InScMo$_{2}$O$_{8}$ (space group P-3m1), in the InAlMo$_{2}$O$_{8}$ lattice by DSH → calculated band gap 3.9 eV
LaRh$_{3}$Al$_{2}$ (space group P6/mmm), in the LaAg$_{3}$Al$_{2}$ lattice by hybrid DFT (HSE06) → calculated band gap 0.0 eV